Calculated properties

Task: estimate the LDA result for antiperovskite Mg3NBi.
Answer: average electron effective mass 0.21 m_e

Q: What does r2SCAN+rVV10 give for monoclinic O2 S3 Sb2 Sr2 (space group C2/m)?
A: The average electron effective mass is 0.38 m_e.

Task: estimate the GGA-PBEsol result for hexagonal C1 F1 K1 O3 Sr1 (space group P-6m2).
Answer: average electron effective mass 0.60 m_e

Task: estimate the rVV10 result for monoclinic In2 La1 Sb1 Te6 (space group Pm).
Answer: average electron effective mass 0.22 m_e

Task: estimate the SCAN result for Mg2Bi3As (space group C2) (remark: doubtful: the gap is so narrow that the bands may be inverted).
Answer: average electron effective mass 0.06 m_e

Task: estimate the PBEsol+U result for rhombohedral Be3 Cd1 Se3 Te1 (space group R3m).
Answer: average electron effective mass 0.28 m_e

Q: What does GGA-PBEsol give for HfZr3O8 (space group Pm)?
A: The average electron effective mass is 0.99 m_e.

Task: estimate the r²SCAN result for SrCuCl4 (space group I4/mcm) (remark: not the ground state).
Answer: average electron effective mass 1.14 m_e

Task: estimate the r²SCAN result for tetragonal Cu2 Ge1 Mg1 Se4 (space group I-42m).
Answer: average electron effective mass 0.09 m_e

Q: What does r2SCAN+D3(BJ) give for BiSbO4 (space group I41/a)?
A: The average electron effective mass is 0.73 m_e.

Q: What does r²SCAN give for tetragonal Bi3 Cs1 Mg4 (space group P4/mmm)?
A: The average electron effective mass is 0.36 m_e.

Task: estimate the r²SCAN result for Cd7S4Te2Se (space group Imm2).
Answer: average electron effective mass 0.12 m_e

Task: estimate the r2SCAN+D4 result for rhombohedral Ba2 I6 Na1 Tl1 (space group R3).
Answer: average electron effective mass 0.97 m_e

Q: What does HLE16 give for tetragonal Mg2 Si1 Te4 (space group I-42m)?
A: The average electron effective mass is 1.11 m_e.

Q: What does GGA-PBEsol give for orthorhombic ordered Cd0.8Mg0.2Se0.8Te0.2 (space group Imm2)?
A: The average electron effective mass is 0.08 m_e.

Task: estimate the LDA result for cubic ordered Mg0.25Zn0.75Se (space group P-43m).
Answer: average electron effective mass 0.11 m_e

Q: What does vdW-DF2 give for rhombohedral Br4 F1 Li5 (space group R-3m)?
A: The average electron effective mass is 0.61 m_e.

Q: What does rSCAN give for triclinic S3 Se5 (space group P1) (remark: doubtful)?
A: The average electron effective mass is 0.94 m_e.

Q: What does LDA give for rhombohedral Ca1 I1 N1 Sr1 (space group R-3m)?
A: The average electron effective mass is 0.49 m_e.

Task: estimate the r²SCAN result for rhombohedral Bi2 In2 O7 Sr1 (space group R32).
Answer: average electron effective mass 1.15 m_e

Task: estimate the r²SCAN result for B1 BaTe.
Answer: average electron effective mass 0.38 m_e

Task: estimate the r2SCAN+D3(BJ) result for trigonal Al2 Ba2 Se5 (space group P-3m1).
Answer: average electron effective mass 0.52 m_e

Task: estimate the r²SCAN result for rhombohedral Cd1 O4 Sc2 (space group R3m).
Answer: average electron effective mass 0.49 m_e

Task: estimate the GGA-PBEsol result for monoclinic Au1 Ca1 O2 (space group C2/m).
Answer: average electron effective mass 0.35 m_e